Crystal & System & Functional & Sb-Br distance (center to ligand) [Å] & Sb-N distance [Å] & Br-Sb-Br angle [degrees] & Smallest Br-Sb-N angle [degrees] & Largest Br-Sb-N angle [degrees] \\
\hline
gaseous SbBr2(NH2)⁻ & doublet, anion of: amidodibromoantimony & ωB97X-D3(BJ) & 2.754 & 2.025 & 168 & 84 & 85 \\